Computed values

| Formula | Space group | Case | Functional | Remark | Result |
|---|---|---|---|---|---|
| the aqueous cleavage of the Ge-H bond of GeH2(SiH3)-H (a cluster model of SiGe) by acid hydrolysis with H3O⁺ | - | 3 further explicit waters, etchant at 1 mol/L, direct path with no adduct | ωB97M-V/SMD//B3LYP-D4 | this method missed its lab check | electronic energy ΔE of the prereaction complex referenced to the free reactants -19.9 kJ mol⁻¹; transition-state electronic energy relative to separated reactants, Ge-O bond making, Ge-H scission and 2 H transfers 95.2 kJ mol⁻¹; electronic energy of the post-reaction complex with respect to the separated reactants -2.5 kJ mol⁻¹ |
| IrH(PF₃)₄* → IrH(PF₃)₃* + PF₃* on Ir(111) precovered with 5.0 O atoms/nm² | - | supercell area of 1.61 nm² | r²SCAN+rVV10//rev-vdW-DF2 | the same calculation in rev-vdW-DF2 missed its lab check on clean surfaces' barriers; the saddle is mainly another motion than the bond's breaking | activation energy (Ea) relative to the adsorbed reactant state 0.53 eV |
| a-InGaZnO (In:Ga:Zn = 5:1:3) | - | H atom (neighbours Zn at 1.67 Å (which has 4 O), In at 2.11 Å (5 O); nearest O at 2.63 and 2.79 Å) at an O vacancy holding one H (charge -1; as H on metal; the missing O was bonded to 2 In, 1 Ga and 1 Zn; nearest metals Ga at 1.8 Å, In at 2.1 Å, In at 2.2 Å, Zn at 2.2 Å and In at 3.5 Å) | r2SCAN | such values missed their lab check, which had only other elements; a learned potential made the glass; it may ionize in a larger cell; metals trap two of the electrons, and in HSE06 such forms are almost never as stable as charge +1 | ²H quadrupolar coupling constant (C_Q) 0.061 MHz; electric field gradient asymmetry parameter 0.07 |
| polar orthorhombic (Pca21) Hf0.5Zr0.5O2 with Ce on 12.5% of the cation sites | - | (001) film at -2% biaxial strain, one quasi-random Hf14Zr14Ce4O64 cell, lowest unconstrained path found for polarization reversal in 32 formula units | r²SCAN+rVV10 | not checked against measurements | polarization reversal barrier 33.2 meV per formula unit |
| gaseous ZnMe(SMe) | - | name: (methanethiolato)(methyl)zinc | binary-encounter-Bethe (BEB) theory on G0W0 levels//ωB97X-D3(BJ) | not checked against measurements | energy of the electron-impact ionisation cross-section maximum 71 eV |
| TiSi2 | Fddd | free-standing 0.87 nm thick (111) film, with a the shortest axis and c the longest, 14 atomic layers, both faces Si-terminated and cut 0.28 Å above the next Si layer, with 4.4 H atoms/nm² adsorbed in an ordered layer on the top face, 300 K, current along [1-10] | r2SCAN | not checked against measurements | ballistic electrical conductance per unit transverse length 3.67 G₀/nm; ballistic conductance per unit area 0.327 ×10¹⁵ S/m²; specific ballistic conductance (G/A) divided by its bulk value 0.526; σ/σ_bulk in the constant relaxation time approximation with τ = τ_bulk 0.269 |
| reaction CNH2* → NH2* + C* on Sc/Si-terminated ScSi(010) (axes c < a < b) | - | - | RPBE//rev-vdW-DF2 | - | activation energy (Ea) relative to the adsorbed reactant state 0.76 eV |
| bare NiSi(010), in the setting Pnma, whose b is the shortest axis | - | surface Ni atom (bonded to 4 Si, and to I and Hf of the adsorbate; 0.2 Å above the adsorbate-free surface's top heavy atom) beside reacted HfI4 (split into HfI2 (on Ni and Si), I (on Ni) and I (on Si)), coverage 0.89 per nm² | PBEsol ΔSCF on r²SCAN+rVV10 geometries | its lab check passed, but had no case like this; the thin slab distorts; the surface is metastable, as it has a lower form; other products may be lower | Ni 2p3/2 chemical shift referenced to the substrate's own Ni 2p3/2 line -0.68 eV |
| cubic ordered Mg₀.₂₅Zn₀.₇₅Se | P4̄3m, No. 215 | Sb_Se, atomically ordered alloy | r2SCAN | the spin is unsure | unpaired electron count at charge +4 1; unpaired electron count at charge +3 0.0; unpaired electron count at charge 0 1; unpaired electron count at charge -1 0.0; local magnetic moment on the Sb atom in charge state +4, within its PAW sphere 0.32 μ_B; local magnetic moment on the Sb atom in charge state 0, within its PAW sphere 0.28 μ_B |
| H_i near the a-La₂O₃/a-HfO₂ interface | - | z = 2.6 Å into a-HfO₂ (z = 0 at interface 1), nearest bonded atoms 1 O at q = +1, 1 Hf and 2 La at q = -1 | HISS | one site in one model; shallow levels aren't counted; its depth differs with its charge | stable charge state at the a-La₂O₃ VBM 1 e; q(EF = E_CBM), a-La₂O₃ -1 e |
| Co(CO)₃(NO)* → Co(CO)₂(NO)* + CO* on the (110) face of CoAl, Al/Co-terminated, with 4.4 CH₃ nm⁻² preadsorbed | - | supercell area of 0.91 nm² | RPBE//rev-vdW-DF2 | the saddle has no imaginary mode on a rigid slab; the layer rearranges into a higher form than its reference, and a lower one may exist; further bonds break past the saddle; the top lies below the separated reactants or products | transition-state level on the energy profile, with the gas-phase reactant as zero -0.45 eV; transition-state destabilization relative to the clean surface, both energies referenced to the gas (positive = less stable) 0.65 eV |
| gaseous SiEt(OMe)2 | - | name: ethyldimethoxosilicon | binary-encounter-Bethe (BEB) theory on G0W0 levels//ωB97X-D3(BJ) | not checked against measurements | electron-impact TICS at 8 eV 0.0571 Å²; electron-impact TICS at 10 eV 0.329 Å²; electron-impact TICS at 12 eV 0.791 Å²; electron-impact TICS at 15 eV 2.49 Å²; electron-impact TICS at 20 eV 6.54 Å²; electron-impact TICS at 30 eV 12.6 Å² |
| bare (101) surface of anatase TiO₂ | - | reaction Zr(NMe2)4 → Zr(NMe2)3* + NMe2* (dissociative adsorption), cell area 1.16 nm² | HSE06-D3(BJ)//r²SCAN+rVV10 | crowded by its periodic images; the saddle covers only a later part of the step | calculated HOMO–LUMO gap of the thin slab at the TS (including surface states) 2.17 eV |
| HI adsorbed on the I-precovered (6.0 nm⁻²), Al/Sc-terminated Al₃Sc(111) surface | - | supercell area of 1.16 nm² | optB88-vdW//rev-vdW-DF2 | the same calculation in rev-vdW-DF2 missed its lab check on clean surfaces; it binds differently on the clean surface | weakening of adsorption relative to the clean surface (positive if weaker) 0.26 eV |
| cubic molybdenum silicide Mo₃Si | Pm3̄n, No. 223 | vacancy-mediated migration of Os, substitutional on the Mo site, paired with V_Mo | r2SCAN | not checked against measurements | vacancy–solute binding energy, positive for attraction 0.46 eV |
| zero-bias MIM junction of FE Hf₀.₅Zr₀.₅O₂(111) (Pca2_1) with Ru(0001) on both sides | - | 6 cation planes thick, ordered alloy, hcp Ru strained to fit the film, abrupt single-domain model, polarization relative to cubic fluorite, Pt replacing the metal in the top electrode's first plane, P pointing away from the top interface | LDA on r²SCAN+rVV10 geometries | not checked against measurements | out-of-plane E-field in the film (negative if depolarizing) -1.8 MV/cm |
| 4H-CSi | - | F_C–Ti_Si center, 4H polytype, charge +1, on the C site with 4 Si at 1.88 to 1.90 Å and the Si site with 4 C at 1.88 to 1.89 Å, atom: C with 3 Si at 1.86 to 1.88 Å and 1 Ti at 1.98 Å, 2.0 Å from the defect | r2SCAN | - | ground-state Bader charge of C -2.47 e; defect-induced change in the Bader charge on carbon 0.26 e |
| amorphous In-Ga-Zn oxide (In:Ga:Zn = 2:1:3) | - | O atom (bonded to 1 In and 3 Zn; 3.17 Å from the defect) at an O vacancy holding two H (charge 0; as two H on metals; the missing O was bonded to 3 In and 1 Zn; nearest metals In at 2.0 Å, In at 2.1 Å, Zn at 2.5 Å, In at 2.6 Å and Zn at 3.2 Å) | HSE06 on r²SCAN geometries | such values missed their lab check; a learned potential made the glass | C_Q (e²qQ/h) of ¹⁷O -2.67 MHz |
| trigonal Ni₂Al₃ intermetallic | P3̄m1, No. 164 | Nᵢ, metastable site, N coordinated by 4 Al, Ni host atoms relaxed off their lattice sites, 1.32 Å from nearest ideal Ni site | r2SCAN | not checked against measurements; the lowest interstitial has a host atom off its site, which may take a high barrier to reach | energy relative to r2SCAN's most stable site (N next to 4 Al, host Ni displaced off the lattice sites), without zero-point energy 0.03 eV |
| Si–C bond cleavage in the SiC or SiCO cluster model SiF₃-CH₂Si(OH)₃ by F⁻ in aqueous solution | - | 3 additional explicit water molecules, 1 M etchant, associative mechanism | ωB97M-V/C-PCM//B3LYP-D4 | this method missed its lab check; the change with temperature is unreliable | decadic logarithm of the Eyring–Polanyi rate per bond in s⁻¹ at 80 °C with etchant at 1 mol dm⁻³ -5.7 |
| gas-phase silylation reaction NbBr₅ + Si₂Cl₆ → Nb(SiCl₃)Br₄ + SiBrCl₃ | - | - | ωB97X-D3(BJ) | - | entropy change from separated reactants to the transition state on the singlet potential energy surface at 298 K and 1 bar -202.3 J/(mol K); change in zero-point energy on going from the free reactants to the singlet transition state 1.3 kJ mol⁻¹ |
| Ge(100)-(2×1) with H-Ge-Ge-H surface dimers | - | reaction Ge-H* + SiH2Cl2 → Ge-SiH2Cl* + HCl (ligand exchange on a hydrogen-ended surface), 1.28 nm² supercell | transition-state theory on rev-vdW-DF2//r²SCAN+rVV10 | not checked against measurements | log10(rate/s⁻¹) per free site from the gas at 1 Torr, 100 °C -15.2; log10(rate/s⁻¹) per free site from the gas at 1 Torr, 200 °C -11.6; log10(rate/s⁻¹) per free site from the gas at 1 Torr, 300 °C -9.1; log10(rate/s⁻¹) per free site from the gas at 1 Torr, 400 °C -7.4; log10 of the rate coefficient in s⁻¹ for crossing the barrier out of the adsorbed state at 100 °C -7.0; log10 of the rate coefficient in s⁻¹ for crossing the barrier out of the adsorbed state at 200 °C -2.8 |
| polar Pca2₁ phase of HfO₂ with 18.8 cat.% Eu and compensating vacancies on 4.69% of O sites | - | mechanically free, single Hf₂₆Eu₆O₆₁ SQS, monodomain, long axis as 1, polarization as 3, sign of P taken from the fluorite reference | r2SCAN | not checked against measurements; the polar phase is strongly distorted; a more distorted form of the stress-free polar phase is lower | elastic constant C44 61 GPa; elastic constant C55 54 GPa; elastic constant C66 69 GPa |
| La,H-codoped polar orthorhombic ZrO₂ (Pca2₁) with La on 3.12% of cation sites and H on 1.56% of anion sites | - | all stresses relaxed to zero, one SQS model Zr₃₁LaO₆₃H, homogeneous (not domain-wall) switching with polar and spacer layers swapped | PBEsol | the same calculation in r2SCAN+rVV10 missed its lab check; real films switch at far lower fields | intrinsic coercive field for forward switching, from the steepest slope of the energy path 10.5 MV/cm; intrinsic Ec from the steepest slope of the path (backward) 9.3 MV/cm |
| monoclinic ZrO2 | P21/c | Ta on Zr's site next to Y on Zr's site, in its lowest form at each charge | HSE06 | the supercell may bias an open shell's anisotropy; not checked against measurements | ΔE_form at ε_vol = -1.5% (hydrostatic), q = -1, EF at VBM 80 meV; ΔE_form at ε_vol = +1.5% (hydrostatic), q = -1, EF at VBM -65 meV; change in defect formation energy at -2% biaxial strain in the (001) plane for charge state -1, with the Fermi level at the VBM 222 meV; change in defect formation energy at +2% biaxial strain in the (001) plane for charge state -1, with the Fermi level at the VBM -186 meV; strain-induced shift in formation energy for charge state q = -1 with EF at the valence band maximum, uniaxial stress along [100], ε = -1% 60 meV; strain-induced shift in formation energy for charge state q = -1 with EF at the valence band maximum, uniaxial stress along [100], ε = +1% -61 meV |
| cubic indium antimonide InSb | F4̄3m, No. 216 | sheared along [112̄] on (111), cell otherwise free to relax | RPBE | not checked against measurements | engineering shear strain γm corresponding to the stress maximum 31.5 % |
| amorphous Al3O3N | - | reaction Al-O + NH3 → Al-NH2 + H-O of one molecule with one Al-O bond, at one 1.78 Å bond picked for a low transition state and for a low product, with the attacked Al bonded to 4 O and 1 N, and the leaving O to 3 Al at angles of 131° and 134° to the bond, before the molecule comes | r²SCAN+rVV10 | a learned potential made the glass | attacked-Al Bader charge 2.49 e; Bader charge on the leaving O atom -1.66 e |
| amorphous Ga-Zn oxide (Ga:Zn = 1:5) | - | O atom (bonded to 1 Ga and 2 Zn; 3.30 Å from the defect) at interstitial H (charge +1; as a hydroxyl; nearest metals Zn at 2.4 Å, Zn at 2.5 Å, Zn at 2.6 Å, Zn at 2.6 Å and Ga at 2.8 Å) | r2SCAN | such values missed their lab check; a learned potential made the glass | C_Q (e²qQ/h) of ¹⁷O 3.24 MHz; electric field gradient asymmetry parameter 0.60 |
| reaction Cu(hfac)(vtms)* → Cu(vtms)* + hfac* on Al-terminated θ-CuAl2(001) precovered with 13.7 H per nm² | - | 1.83 nm² cell, hfac: hexafluoroacetylacetonate, vtms: vinyltrimethylsilane, SiC5H12 | RPBE//rev-vdW-DF2 | the surface itself rearranges; the layer rearranges into a higher form than its reference, and a lower one may exist; it may split as it lands; may include a further rebuilding of the surface; the top lies below the separated reactants or products | activation energy (Ea) relative to the adsorbed reactant state -0.02 eV |
| reaction Ti(N(CH3)2)2Cl2* → Ti(CH3NCH2)(N(CH3)2)Cl2* + H* on Al-terminated Al3Ti(110) precovered with 17.1 H per nm² | - | supercell area of 1.4 nm² | harmonic transition-state theory on optB88-vdW//rev-vdW-DF2 | the same calculation in rev-vdW-DF2 missed its lab check on clean surfaces' barriers; the layer rearranges into a higher form than its reference, and a lower one may exist; the barrier may be far too high, as the path may not begin at the reactant's lowest pose; the search may have missed a lower arrangement of the layer; the barrier may be too low, as DFT didn't follow the whole path; may be too fast, as any rise to the separated fragments isn't counted | log10 k_fwd (s⁻¹) at 200 °C -0.1; log10 k_fwd (s⁻¹) at 300 °C 2.1; log10 k_fwd (s⁻¹) at 400 °C 3.7 |
| clean Si(111)-(2×2) adatom surface | - | band of the rock of GeH3 bonded to Si (mixed with the motion of the slab's own bonds; 4 modes per cell) at the reacting site after the step Ge2H6(g) → GeH3* + GeH3* (at an adatom and the nearest rest atom (bare Si and bare Si)), 1.5 nm² surface cell | rev-vdW-DF2 | the product may have lower forms | harmonic vibrational frequency (intensity-weighted average) 432 cm⁻¹ |
| ordered Hf₀.₅Zr₀.₅O₂ | Pc, No. 7 | Ga_Hf–La_Zr center, polar orthorhombic phase, Hf and Zr in alternate (001) planes, charge -1, spin 1/2, about C1 symmetry, nucleus: Zr with 7 O at 2.05 to 2.30 Å, 2.15 Å from the atom with the most spin | r²SCAN on HSE06 geometries | this charge is never the stable one; the isotropic part is numerically unsure by about 3 MHz; the isotropic part lacks core polarization; in a test radical the isotropic part was over 25% off the all-electron value | isotropic ⁹¹Zr HFCC 11.9 MHz |